First-principles data

compound	symmetry	system	method	remark	ω_max(Γ) [cm^-1]
SrLi6F8	#148	-	PET-MAD-S 1.6 (machine-learned potential)	without LO-TO splitting	556
Zr3Fe2Co	P4/mmm	-	SevenNet-l3i5 (machine-learned potential)	without LO-TO splitting	240
NiGaGe2O6	R3	-	CHGNet 0.3.0 (machine-learned potential)	without LO-TO splitting	578
CaCu6Ge2	#123	-	PET-OMAD-S (machine-learned potential)	without LO-TO splitting	257
Zr2Ru6C	#225	-	PET-MAD-S 1.6 (machine-learned potential)	without LO-TO splitting	607
UCoGa5	#123	under uniaxial strain of +1% in the [001] direction	PET-OMat-S (machine-learned potential)	without LO-TO splitting	244
FeNiCo16	#12	-	EAM (force field)	without LO-TO splitting	314
Cu3AuS2	#155	-	GGA-PBEsol	without LO-TO splitting	395
NaLiZnTe2	P3m1	-	GGA-PBEsol	without LO-TO splitting	346
TaCr2Mo8	C2/m	-	SevenNet-l3i5 (machine-learned potential)	without LO-TO splitting	222
LaGa2	#191	(11-20) plane strained biaxially by -3.6%, remaining dimensions unchanged	r²SCAN	without LO-TO splitting	275
Hf2AlO	#194	-	HISS	without LO-TO splitting	479